With PBEsol (partly with r²SCAN force constants) + T-matrix and Boltzmann transport, we obtain for Si at the Zn position in zinc-blende ZnTe (neutral, Si relaxed off the site, like an interstitial beside a vacancy, 1e20 defects/cm³) (remark: the same calculation in r2SCAN missed its lab check) a mean defect scattering rate of 0.5 THz phonons of 0.21 ns⁻¹, a mean defect scattering rate of 1 THz phonons of 8.8 ns⁻¹, a mean defect scattering rate of 1.5 THz phonons of 57 ns⁻¹ and a mean defect scattering rate of 2 THz phonons of 67 ns⁻¹.
Calculations on Rh at the Si position in zinc-blende Ge0.5Si0.5 (space group F-43m) (ordered model, neutral, 1 unpaired electron, 1e20 defects/cm³) with HSE06 (partly with r²SCAN force constants) + T-matrix and Boltzmann transport (remark: the same calculation in r2SCAN missed its lab check; leaves out scattering by the defect's spin or reorientation; rough, as its electronic state depends on the k-points; the real, disordered material conducts heat much less well) yield a mean defect scattering rate of 0.5 THz phonons of 0.77 ns⁻¹, a mean defect scattering rate of 1 THz phonons of 90 ns⁻¹, a mean defect scattering rate of 1.5 THz phonons of 110 ns⁻¹, a mean defect scattering rate of 2 THz phonons of 100 ns⁻¹, a mean defect scattering rate of 3 THz phonons of 90 ns⁻¹ and a mean defect scattering rate of 4 THz phonons of 88 ns⁻¹.
With HSE06 (partly with r²SCAN force constants) + T-matrix and Boltzmann transport, we obtain for Cu at the B position in cubic BN (charge -1, 1 unpaired electron, no free-carrier scattering, 1e20 defects/cm³) (remark: the same calculation in r2SCAN missed its lab check on dopants that give free carriers; the defect's scattering is probably a little low; leaves out scattering by the defect's spin or reorientation; rough, as its electronic state depends on the k-points; the force constants are rough) a mean defect scattering rate of 3 THz phonons of 1.8 ns⁻¹, a mean defect scattering rate of 4 THz phonons of 18 ns⁻¹, a mean defect scattering rate of 6 THz phonons of 210 ns⁻¹, a mean defect scattering rate of 8 THz phonons of 250 ns⁻¹, a mean defect scattering rate of 12 THz phonons of 200 ns⁻¹ and a mean defect scattering rate of 16 THz phonons of 160 ns⁻¹.
Calculations on an interstitial N atom in 3C-SiC (charge +1, 2 unpaired electrons, no free-carrier scattering, 1e20 defects/cm³) with HSE06 (partly with r²SCAN force constants) + T-matrix and Boltzmann transport (remark: the same calculation in r2SCAN missed its lab check on dopants that give free carriers; the defect's scattering is probably a little low; leaves out scattering by the defect's spin or reorientation; from a small supercell, whose images affect the defect strongly) yield a mean defect scattering rate of 2 THz phonons of 0.27 ns⁻¹, a mean defect scattering rate of 3 THz phonons of 1.8 ns⁻¹, a mean defect scattering rate of 4 THz phonons of 8.8 ns⁻¹, a mean defect scattering rate of 6 THz phonons of 130 ns⁻¹, a mean defect scattering rate of 8 THz phonons of 120 ns⁻¹ and a mean defect scattering rate of 12 THz phonons of 65 ns⁻¹.
Calculations on Pd at the Ga position in β-Ga2O3 (space group C2/m) (octahedral Ga site, charge +1, no free-carrier scattering, 1e20 defects/cm³) with PBEsol (partly with r²SCAN force constants) + T-matrix and Boltzmann transport (remark: the same calculation in r2SCAN missed its lab check on dopants that give free carriers; the defect's scattering is probably a little low) yield a mean defect scattering rate of 1.5 THz phonons of 0.92 ns⁻¹, a mean defect scattering rate of 2 THz phonons of 3.6 ns⁻¹, a mean defect scattering rate of 3 THz phonons of 12 ns⁻¹, a mean defect scattering rate of 4 THz phonons of 29 ns⁻¹ and a mean defect scattering rate of 6 THz phonons of 42 ns⁻¹.
Calculations on B on Zn's site in ZnInGaO4 (space group R3m) (ordered model, charge +1, no free-carrier scattering, 1e20 defects/cm³) with PBEsol (partly with r²SCAN force constants) + T-matrix and Boltzmann transport (remark: the same calculation in r2SCAN missed its lab check on dopants that give free carriers; the defect's scattering is probably a little low; the real, disordered material conducts heat much less well) yield a mean defect scattering rate of 1 THz phonons of 0.64 ns⁻¹ and a mean defect scattering rate of 1.5 THz phonons of 5.4 ns⁻¹.
With HSE06 (partly with r²SCAN force constants) + T-matrix and Boltzmann transport, we obtain for an interstitial Fe atom in beta-Si3N4 (space group P6_3/m) (neutral, 2 unpaired electrons, 1e20 defects/cm³) (remark: the same calculation in r2SCAN missed its lab check; leaves out scattering by the defect's spin or reorientation; this method makes the pure crystal's conductivity far too high) a mean defect scattering rate of 2 THz phonons of 2.7 ns⁻¹, a mean defect scattering rate of 3 THz phonons of 200 ns⁻¹, a mean defect scattering rate of 4 THz phonons of 7.9 ns⁻¹, a mean defect scattering rate of 6 THz phonons of 14 ns⁻¹, a mean defect scattering rate of 8 THz phonons of 83 ns⁻¹ and a mean defect scattering rate of 12 THz phonons of 90 ns⁻¹.
Calculations on Co on Zn's site in wurtzite ZnO (space group P63mc) (neutral, 3 unpaired electrons, 1e20 defects/cm³) with PBEsol (partly with r²SCAN force constants) + T-matrix and Boltzmann transport (remark: the same calculation in r2SCAN missed its lab check; leaves out scattering by the defect's spin or reorientation; the change in the bonds probably reaches beyond the atoms calculated; sensitive to a small gap between the defect's levels) yield a mean defect scattering rate of 1.5 THz phonons of 0.22 ns⁻¹, a mean defect scattering rate of 2 THz phonons of 0.84 ns⁻¹, a mean defect scattering rate of 3 THz phonons of 6.6 ns⁻¹ and a mean defect scattering rate of 4 THz phonons of 6.2 ns⁻¹.
Calculations on interstitial W in cubic BAs (space group F-43m) (neutral, 1e20 defects/cm³) with r²SCAN + T-matrix and Boltzmann transport (remark: this method missed its lab check; rough, as a distortion around the defect is nearly unstable) yield a mean defect scattering rate of 1.5 THz phonons of 4.5 ns⁻¹, a mean defect scattering rate of 2 THz phonons of 24 ns⁻¹, a mean defect scattering rate of 3 THz phonons of 450 ns⁻¹, a mean defect scattering rate of 4 THz phonons of 160 ns⁻¹, a mean defect scattering rate of 6 THz phonons of 140 ns⁻¹ and a mean defect scattering rate of 8 THz phonons of 150 ns⁻¹.